Computed values

Crystal & Space group & Functional & Theoretical direct band gap [eV] \\
\hline
ScGaN2 & R-3m & PW91 & 2.647 \\